Simulation summary

amorphous HfO2 with 6.7 OH per 100 Å² of surface, reaction [C4H9S]* + HfCp(NMe2)3 → NMe2* + [C4H9S]Hf(C5H5)(NMe2)2 (HfCp(NMe2)3 = (cyclopentadienyl)tris(dimethylamido)hafnium) at a full inhibitor layer of butanethiol (bound by BuSH + OH* → C4H9S* + H2O; 3.3 per nm²), less one molecule per cell,, 1.19 nm² supercell
functional: rev-vdW-DF2//r2SCAN+rVV10
remark: not checked against measurements; in the adsorbed product the ligand only bridges to the surface; one patch of a glass that a learned potential made
final-state energy with products adsorbed, relative to reactants at infinite separation: -0.12 eV

NH2/NH-terminated amorphous Si3N4 (4.3 NH2/nm², 4.3 NH/nm²), reaction N-H* + HfCl4 → N-HfCl3* + HCl at a full inhibitor layer of 1,2,4-triazole (bound by triazole + NH2* → C2H2N3* + NH3; 3.4 per nm²), less one molecule per cell,, 10 Pa gas pressure, 1.16 nm² cell
functional: transition-state theory on HSE06-D3(BJ)//r2SCAN+rVV10
remark: not checked against measurements; an unconfirmed saddle; its edge-sharing tetrahedra may be unusually reactive; one patch of a glass that a learned potential made; the slab has a lower form; with estimated vibrations
log10(k/s⁻¹) from the adsorbed state at 250 °C: -7.9

polar orthorhombic (Pca21) Hf0.5Zr0.5O2 with Al on 6.25% of the cation sites and compensating vacancies on 1.56% of the O sites, (001) film at 0% biaxial strain, one quasi-random Hf15Zr15Al2O63 cell, lowest unconstrained path found for polarization reversal in 32 formula units
functional: DFT-r2SCAN
remark: not checked against measurements; the saddle is unconfirmed
ferroelectric switching barrier: 20.7 meV per formula unit

reaction AlCpI2* → AlCpI* + I* on Al-terminated Al3Ti(110)
functional: harmonic transition-state theory on r2SCAN+rVV10//rev-vdW-DF2
remark: the same calculation in rev-vdW-DF2 missed its lab check on barriers; no saddle was found on the path
lg(k_fwd/s⁻¹) at 200 °C: 13.0
lg(k_fwd/s⁻¹) at 300 °C: 13.1
lg(k_fwd/s⁻¹) at 400 °C: 13.1
log10 of the backward rate constant in site⁻¹ s⁻¹ at 300 °C and unit coverages: 13.0
base-10 logarithm of the reactive sticking coefficient at 300 °C: 0.0

first transition state in the aqueous cleavage of the Si-N bond of Si(NHSiH3)2(OH)-NHSiH3 (a cluster model of silicon nitride) by acid hydrolysis with H3O⁺, 3 further explicit waters, etchant at 1 mol/L, associative path; at this point: Si-O forms
functional: B3LYP-D4/C-PCM
Si-N bond distance (bond to the leaving group): 1.887 angstrom
magnitude of the imaginary wavenumber: 30 1/cm
silicon–oxygen separation along the forming bond: 2.717 angstrom
bond angle between the attacking and departing groups: 177 °

wurtzite-phase GaN in which 4.17% vacancies on the cation sublattice are compensated by 4.17% vacancies on the nitrogen sublattice, stress: 0, cell: Ga46N46, polarization switching: homogeneous, path: via layered hexagonal
functional: HSE06 on r2SCAN+rVV10 geometries
theoretical bandgap energy (at the transition state): 1.6 eV

gas-phase ion-pair formation e⁻ + Ge(OH)(dmap) → Ge(OH)⁻ + dmap⁺ (rearranged) + e⁻, dmap: 1-dimethylamino-2-propoxo
functional: r2SCAN-D4//ωB97X-D3(BJ)
remark: not checked against measurements
thermochemical threshold at 0 K: 8.54 eV

interstitial F at the asymmetric 52.2° grain boundary (3 -4 0)/(2 -11 10) (Σ75) in fcc Cu, site ranked 45 of 62 from the most stable by a learned potential, 1.04 solute atoms per nm²
functional: DFT-r2SCAN
remark: not checked against measurements; the solute changed the boundary's structure
segregation energy vs. lowest-energy bulk site in Cu (E_seg < 0: bound): -0.37 eV

amorphous In-Ga-O with In:Ga = 1:1, In atom (neighbours O at 2.12, 2.14, 2.22, 2.26, 2.29 and 2.40 Å; nearest metal In at 3.08 Å; 4.91 Å from the defect) at an O vacancy (charge +1; the missing O was bonded to 1 In and 2 Ga; nearest metals Ga at 1.7 Å, Ga at 1.8 Å, In at 2.5 Å, In at 3.5 Å and In at 3.8 Å)
functional: LAK on r2SCAN geometries
remark: not checked against measurements; a learned potential made the glass; the isotropic part lacks core polarization; this form is never the stable one in HSE06
isotropic hyperfine constant A_iso of ¹¹⁵In: 129 MHz
weakest principal hyperfine coupling to the indium-115 nucleus: 126 MHz
principal value of A(¹¹⁵In) with the second-largest magnitude: 126 MHz
largest-magnitude eigenvalue of the In-115 hyperfine matrix: 134 MHz

aqueous [PbCl(H2O)3]⁺, seesaw, singlet
functional: ωB97M-V/SMD//B3LYP-D4 with 12 explicit outer waters
net intrinsic atomic orbital charge of the outer-sphere water molecules: 0.29 e

cyclo[C(CHCH3)CCHCHCH](ads) → cyclo[C(CCH3)CCHCHCH](ads) + H(ads) over Si-terminated NiSi2 (111)
functional: rev-vdW-DF2
carbon-hydrogen distance in the activated complex (bond being broken): 1.76 angstrom
transition-state imaginary-mode wavenumber with immobile slab atoms, sign dropped: 997 1/cm
net Bader charge on the adsorbate in the activated complex: -2.04 e
E_ZPE(TS) − E_ZPE(IS): -0.20 eV

gaseous ZnCl2(SMe2)⁺, doublet, in loosely held pieces, cation of: dichloro(dimethyl sulfide)zinc
functional: ωB97X-D3(BJ)
minimum interatomic separation between Zn and Cl: 2.060 angstrom
internuclear separation R(Zn–S): 4.327 angstrom